Computed values

crystal	symmetry	method	result
ReHf$_2$B$_2$	P4/mbm	PBEsol	minimum directional plasma frequency 3.02 eV; largest principal plasma frequency 5.42 eV; ω$_p$,a 3.02 eV; intraband plasma frequency for b-axis polarisation 3.02 eV; Drude plasma frequency for E ∥ c 5.42 eV; RMS Fermi velocity v$_F$,rms 5.98 10⁵ m/s
PdZr$_2$Hf	Cmcm	PBEsol	minimum directional plasma frequency 2.36 eV; largest principal plasma frequency 2.70 eV; RMS Fermi velocity v$_F$,rms 2.27 10⁵ m/s; ρλ product 19.1 10⁻¹⁶ Ω m²; ρλ along the best axis 17.1 10⁻¹⁶ Ω m²; (ρλ)_max (worst axis) 21.7 10⁻¹⁶ Ω m²
Cr$_4$Na$_7$O$_8$	P$\bar{3}$m1	r²SCAN	minimum directional plasma frequency 0.05 eV; largest principal plasma frequency 4.02 eV; ω$_p$,a 4.02 eV; intraband plasma frequency for b-axis polarisation 4.02 eV; Drude plasma frequency for E ∥ c 0.05 eV; RMS Fermi velocity v$_F$,rms 9.70 10⁵ m/s
Al$_2$Ru$_3$Mo$_5$	P4/mmm	r²SCAN	minimum directional plasma frequency 2.68 eV; largest principal plasma frequency 4.94 eV; ω$_p$,a 4.94 eV; intraband plasma frequency for b-axis polarisation 4.94 eV; Drude plasma frequency for E ∥ c 2.68 eV; RMS Fermi velocity v$_F$,rms 5.14 10⁵ m/s
Ti$_8$O$_5$N$_3$F$_8$	P4/mmm	r²SCAN	minimum directional plasma frequency 2.29 eV; largest principal plasma frequency 3.81 eV; ω$_p$,a 3.81 eV; intraband plasma frequency for b-axis polarisation 3.81 eV; Drude plasma frequency for E ∥ c 2.29 eV; RMS Fermi velocity v$_F$,rms 4.29 10⁵ m/s
Cu2In6O5Br5	Pmmn	r²SCAN	minimum directional plasma frequency 0.20 eV; largest principal plasma frequency 3.21 eV; ω$_p$,a 3.20 eV; intraband plasma frequency for b-axis polarisation 3.21 eV; Drude plasma frequency for E ∥ c 0.20 eV; RMS Fermi velocity v$_F$,rms 8.71 10⁵ m/s
Ti$_4$LaSr$_3$N$_8$	Pmm2	r²SCAN	minimum directional plasma frequency 1.29 eV; largest principal plasma frequency 2.34 eV; ω$_p$,a 2.34 eV; intraband plasma frequency for b-axis polarisation 1.29 eV; Drude plasma frequency for E ∥ c 1.30 eV; RMS Fermi velocity v$_F$,rms 2.79 10⁵ m/s
Hf$_2$LuCaN$_4$	Imma	r²SCAN	minimum directional plasma frequency 4.76 eV; largest principal plasma frequency 5.11 eV; ω$_p$,a 5.11 eV; intraband plasma frequency for b-axis polarisation 5.07 eV; Drude plasma frequency for E ∥ c 4.76 eV; RMS Fermi velocity v$_F$,rms 9.17 10⁵ m/s
VO2	P-3m1	r²SCAN	minimum directional plasma frequency 0.32 eV; largest principal plasma frequency 2.09 eV; ω$_p$,a 2.09 eV; intraband plasma frequency for b-axis polarisation 2.09 eV; Drude plasma frequency for E ∥ c 0.32 eV; RMS Fermi velocity v$_F$,rms 1.37 10⁵ m/s
Ca5Sn2Ge2Te3	P4/mmm	r²SCAN	minimum directional plasma frequency 0.54 eV; largest principal plasma frequency 3.53 eV; ω$_p$,a 3.53 eV; intraband plasma frequency for b-axis polarisation 3.53 eV; Drude plasma frequency for E ∥ c 0.54 eV; RMS Fermi velocity v$_F$,rms 5.57 10⁵ m/s
Cd$_4$Os$_7$Pr$_{23}$	P6$_3$mc	r²SCAN	minimum directional plasma frequency 0.81 eV; largest principal plasma frequency 0.90 eV; ω$_p$,a 0.90 eV; intraband plasma frequency for b-axis polarisation 0.90 eV; Drude plasma frequency for E ∥ c 0.81 eV; Fermi speed 1.00 10⁵ m/s
Be$_2$Zr$_5$ScB$_{10}$	Amm2	r²SCAN	minimum directional plasma frequency 3.33 eV; largest principal plasma frequency 4.90 eV; ω$_p$,a 3.33 eV; intraband plasma frequency for b-axis polarisation 4.90 eV; Drude plasma frequency for E ∥ c 4.76 eV; RMS Fermi velocity v$_F$,rms 6.51 10⁵ m/s
Al$_2$PdAgO$_4$	R$\bar{3}$m	r²SCAN	minimum directional plasma frequency 0.02 eV; largest principal plasma frequency 3.40 eV; ω$_p$,a 3.40 eV; intraband plasma frequency for b-axis polarisation 3.40 eV; Drude plasma frequency for E ∥ c 0.02 eV; RMS Fermi velocity v$_F$,rms 7.59 10⁵ m/s
CdBi4	R-3m	r2SCAN+rVV10	minimum directional plasma frequency 5.19 eV; largest principal plasma frequency 6.08 eV; ω$_p$,a 5.19 eV; intraband plasma frequency for b-axis polarisation 5.19 eV; Drude plasma frequency for E ∥ c 6.08 eV; RMS Fermi velocity v$_F$,rms 9.30 10⁵ m/s
TaVCo2Si2	Pmn21	r²SCAN	minimum directional plasma frequency 0.92 eV; largest principal plasma frequency 1.45 eV; ω$_p$,a 1.45 eV; intraband plasma frequency for b-axis polarisation 0.92 eV; Drude plasma frequency for E ∥ c 1.13 eV; RMS Fermi velocity v$_F$,rms 1.53 10⁵ m/s
AuK$_4$O	Cmcm	r²SCAN	minimum directional plasma frequency 0.87 eV; largest principal plasma frequency 2.30 eV; ω$_p$,a 1.63 eV; intraband plasma frequency for b-axis polarisation 0.87 eV; Drude plasma frequency for E ∥ c 2.30 eV; RMS Fermi velocity v$_F$,rms 4.60 10⁵ m/s
Sc7Ni2Ga	P42/nmc	r²SCAN	minimum directional plasma frequency 0.61 eV; largest principal plasma frequency 0.92 eV; Fermi speed 0.83 10⁵ m/s; ρλ product 65.5 10⁻¹⁶ Ω m²; ρλ along the best axis 56.0 10⁻¹⁶ Ω m²; (ρλ)_max (worst axis) 98.7 10⁻¹⁶ Ω m²
Sr$_2$NaGe$_2$	P4/mbm	r²SCAN	minimum directional plasma frequency 2.46 eV; largest principal plasma frequency 3.33 eV; ω$_p$,a 2.46 eV; intraband plasma frequency for b-axis polarisation 2.46 eV; Drude plasma frequency for E ∥ c 3.33 eV; RMS Fermi velocity v$_F$,rms 5.20 10⁵ m/s
FeB-type hafnium monosilicide	-	r²SCAN	minimum directional plasma frequency 2.85 eV; largest principal plasma frequency 3.06 eV; ω$_p$,a 2.91 eV; intraband plasma frequency for b-axis polarisation 3.06 eV; Drude plasma frequency for E ∥ c 2.85 eV; RMS Fermi velocity v$_F$,rms 5.49 10⁵ m/s
Y$_5$LaCa$_2$Te$_8$	P4/mmm	r2SCAN+rVV10	minimum directional plasma frequency 4.18 eV; largest principal plasma frequency 4.68 eV; ω$_p$,a 4.68 eV; intraband plasma frequency for b-axis polarisation 4.68 eV; Drude plasma frequency for E ∥ c 4.18 eV; RMS Fermi velocity v$_F$,rms 6.92 10⁵ m/s
SnGa$_2$MoTa$_8$	Cccm	r²SCAN	minimum directional plasma frequency 2.63 eV; largest principal plasma frequency 3.15 eV; ω$_p$,a 2.97 eV; intraband plasma frequency for b-axis polarisation 2.63 eV; Drude plasma frequency for E ∥ c 3.15 eV; RMS Fermi velocity v$_F$,rms 2.17 10⁵ m/s
Co2AlSi2	P-3m1	r²SCAN	minimum directional plasma frequency 3.73 eV; largest principal plasma frequency 4.84 eV; ω$_p$,a 4.84 eV; intraband plasma frequency for b-axis polarisation 4.84 eV; Drude plasma frequency for E ∥ c 3.73 eV; RMS Fermi velocity v$_F$,rms 5.76 10⁵ m/s